Simulation summary

one-shot HSE06 on r²SCAN+rVV10 orbitals and geometries predicts that a Pca2_1 Hf0.5Zr0.5O2 (010) slab in vacuum (6 cation layers) (polarization along c, alternating Hf and Zr planes, 1 O replaced by NH per 27 Å² cell on each surface) (remark: not checked against measurements; sensitive to the arrangement of H; the k-mesh can miss a band edge) has an ionisation energy (face with the higher vacuum level) of 6.33 eV, an ionisation energy (face with the lower vacuum level) of 6.29 eV, an electron affinity (face with the higher vacuum level) of 2.30 eV, an electron affinity (face with the lower vacuum level) of 2.26 eV and a calculated band gap (counting any surface states) of 4.0 eV. one-shot HSE06 on r²SCAN+rVV10 orbitals and geometries predicts that a T-phase (P42/nmc) HfO2 (110) film with 6 layers of metal ions and vacuum on both sides (Miller indices referred to a 3.6 × 3.6 × 5.2 Å cell, 2 NH3 adsorbed per 26 Å² surface cell on each side) (remark: not checked against measurements; the film left that phase as it relaxed, and what it became depends on the search; the phase may yet survive in DFT; sensitive to the arrangement of H; the k-mesh can miss a band edge) has an ionisation energy (mean of both faces) of 4.56 eV. r²SCAN+rVV10 predicts that a Pca2_1 ZrO2 (001) slab in vacuum (6 cation layers) (polar axis c, 1×2 cell, with 2 × (OH⁻ added on the positive face and H⁺ added on the negative face), doped with 2 N for O and 1 O vacancy per 53 Å² cell, dopants in the middle layers) (remark: not checked against measurements; the doped film is only metastable; sensitive to the arrangement of H; the k-mesh can miss a band edge) has an ionisation energy (polarization's positive face) of 5.58 eV, an ionisation energy (polarization's negative face) of 4.49 eV, an electron affinity (polarization's positive face) of 2.96 eV, an electron affinity (polarization's negative face) of 1.87 eV and a calculated band gap (counting any surface states) of 2.6 eV.